First-principles data

Calculations on C on Mg's site in rutile MgF2 (P42/mnm) with DD-RSH-CAM yield a closest carbon–fluorine distance, charge state +2 of 1.27 angstrom, a magnitude of the C displacement from its lattice site for defect charge +2 of 0.54 angstrom, a closest carbon–fluorine distance, charge state +1 of 1.30 angstrom, a magnitude of the C displacement from its lattice site for defect charge +1 of 0.57 angstrom, a closest carbon–fluorine distance, charge state 0 of 1.44 angstrom and a magnitude of the C displacement from its lattice site for defect charge 0 of 0.62 angstrom.